{"formula": "reduced-density amorphous InGaZnO4 (ρ = 5.24 g cm⁻³)", "case": "Zn atom (bonded to 3 O; to 4 O without the defect; 1.85 Å from the defect) at an O vacancy (charge 0; the missing O was bonded to 2 In and 2 Zn; nearest metals In at 1.7 Å, Zn at 1.9 Å, In at 2.1 Å, Zn at 2.1 Å and Ga at 3.4 Å)", "xc": "LAK on r2SCAN geometries", "remark": "such values missed their lab check; a learned potential made the glass", "QCC C_Q for Zn-67 [MHz]": 25.9}
{"formula": "non-crystalline In-Zn oxide of metal composition In:Zn = 1:3", "case": "Zn atom (bonded to 4 O; 3.74 Å from the defect) at interstitial H (charge -1; as H on metal; nearest metals Zn at 1.6 Å, Zn at 1.7 Å, In at 2.7 Å, Zn at 2.7 Å and In at 2.8 Å)", "xc": "DFT-r2SCAN", "remark": "such values missed their lab check; a learned potential made the glass; usually not the lowest form at this charge", "QCC C_Q for Zn-67 [MHz]": 20.1, "η (EFG)": 0.66}
{"formula": "amorphous mixed oxide of indium, gallium and zinc in the atomic proportions 1:1:2", "case": "Zn atom (bonded to 4 O at 1.90 to 2.03 Å) (the lower in coupling of 2 such), melt-quench model no. 1, without defects", "xc": "DFT-r2SCAN", "remark": "such values missed their lab check; a learned potential made the glass; the sign means little, as η is near 1", "QCC C_Q for Zn-67 [MHz]": 13.9, "η (EFG)": 0.91}
{"formula": "amorphous mixed oxide of indium, gallium and zinc in the atomic proportions 1:1:4", "case": "Zn atom (bonded to 4 O at 1.91 to 2.07 Å), melt-quench model no. 3, without defects", "xc": "LAK on r2SCAN geometries", "remark": "such values missed their lab check; a learned potential made the glass", "QCC C_Q for Zn-67 [MHz]": -19.4}
{"formula": "amorphous In-Ga-Zn oxide (In:Ga:Zn = 1:3:6)", "case": "Zn atom (bonded to 4 O; 2.52 Å from the defect) at an O vacancy holding one H (charge -1; as H on metal; the missing O was bonded to 1 Ga and 3 Zn; nearest metals Ga at 1.7 Å, Zn at 2.0 Å, Zn at 2.7 Å, Zn at 3.1 Å and Zn at 3.2 Å)", "xc": "DFT-r2SCAN", "remark": "such values missed their lab check; a learned potential made the glass; it may ionize in a larger cell; metals trap two of the electrons, and in HSE06 such forms are almost never as stable as charge +1", "QCC C_Q for Zn-67 [MHz]": 22.2, "η (EFG)": 0.47}
{"formula": "amorphous mixed oxide of indium, gallium and zinc in the atomic proportions 2:1:3", "case": "Zn atom (bonded to 4 O; 3.70 Å from the defect) at an O vacancy holding one H (charge -1; as H on metal; the missing O was bonded to 1 In, 1 Ga and 2 Zn; nearest metals In at 1.9 Å, Ga at 1.9 Å, Zn at 2.4 Å, Zn at 2.4 Å and Zn at 3.4 Å)", "xc": "HSE06 on r2SCAN geometries", "remark": "such values missed their lab check; a learned potential made the glass; it may ionize in a larger cell; metals trap two of the electrons, and in HSE06 such forms are almost never as stable as charge +1", "QCC C_Q for Zn-67 [MHz]": -21.7}
{"formula": "amorphous mixed oxide of indium, gallium and zinc in the atomic proportions 2:3:1", "case": "Zn atom (bonded to 4 O; 3.22 Å from the defect) at interstitial H (charge -1; as H on metal; nearest metals Zn at 1.6 Å, Ga at 2.6 Å, Ga at 2.7 Å, Ga at 3.1 Å and Ga at 3.1 Å)", "xc": "DFT-r2SCAN", "remark": "such values missed their lab check; a learned potential made the glass; usually not the lowest form at this charge", "QCC C_Q for Zn-67 [MHz]": -18.0, "η (EFG)": 0.79}
{"formula": "amorphous mixed oxide of indium, gallium and zinc in the atomic proportions 1:3:2", "case": "Zn atom (bonded to 4 O; to 5 O without the defect; 2.53 Å from the defect) at an O vacancy (charge +2; the missing O was bonded to 2 In, 1 Ga and 1 Zn; nearest metals Ga at 2.1 Å, In at 2.3 Å, Zn at 2.5 Å, In at 2.7 Å and Ga at 3.6 Å)", "xc": "DFT-r2SCAN", "remark": "such values missed their lab check; a learned potential made the glass; includes a lasting rearrangement of the glass", "QCC C_Q for Zn-67 [MHz]": 30.7, "η (EFG)": 0.02}
{"formula": "amorphous mixed oxide of indium, gallium and zinc in the atomic proportions 4:2:3", "case": "Zn atom (bonded to 4 O at 1.89 to 2.00 Å), melt-quench model no. 4, without defects", "xc": "LAK on r2SCAN geometries", "remark": "such values missed their lab check; a learned potential made the glass", "QCC C_Q for Zn-67 [MHz]": 37.1}